fluorinated m-HfO2(-111) (18.3 F/nm²), one impact of a neutral 50 eV Ar atom, normal incidence, aimed 0.1 Å from the highest atom (F), path passing 0.08 Å from F 1.8 Å above the top and 0.69 Å from Hf at the top, slab at 0 K, depth below the host's highest atom (negative above) by r²SCAN molecular dynamics (remark: one trajectory, not a mean) => potential energy change at 0.8 fs 0.00 eV, potential energy change at 5 fs 0.15 eV, potential energy change at 9.2 fs 2.14 eV, potential energy change at 13.7 fs 13.83 eV, potential energy change at 17.1 fs 22.82 eV, potential energy change at 22.4 fs 26.26 eV
bare germanium (100) with p(2×2) dimer buckling, one impact of a neutral 15 eV Ar atom, polar angle 0°, aim offset 0.1 Å from the middle of the largest open gap between the top atoms, incoming line 1.88 Å from Ge (1.6 Å below top) and 0.26 Å from Ge (3.0 Å below top), 0 K substrate, depths below the host's highest atom, negative above it by r²SCAN molecular dynamics (remark: one trajectory, not a mean) => potential energy change at 1.3 fs -0.03 eV, potential energy change at 8.9 fs 0.00 eV, potential energy change at 16.6 fs 0.18 eV, potential energy change at 24.3 fs 0.90 eV, potential energy change at 32.4 fs 3.18 eV, potential energy change at 41.9 fs 8.30 eV